r2SCANh run on Mg3As2 (magnesium arsenide) (Ia-3) finished: magnetic moment = 0.00 μB per atom
r2SCAN run on BaSiBi (P63/mmc) finished: magnetic moment = 0.00 μB per atom
r2SCANh run on MgBeSe2 (magnesium beryllium selenide) (I-42d) finished: magnetic moment = 0.00 μB per atom
r2SCAN run on Zr2TiO6 (C2/c) finished: magnetic moment = 0.00 μB per atom
r2SCAN+U run on SrGe2VO6 (C2) (remark: the magnetic order is undecided) finished: magnetic moment = 0.10 μB per atom
r2SCAN+rVV10 run on Ru2InSb5 (ruthenium indium antimonide) (P21/c) finished: magnetic moment = 0.00 μB per atom
r2SCAN run on Fe4NiPt2Ga (I4/mmm) finished: magnetic moment = 1.59 μB per atom
r2SCAN+U+rVV10 run on Cu2ZnSi4CO12F2 (P-1) (remark: the magnetic order is undecided) finished: magnetic moment = 0.09 μB per atom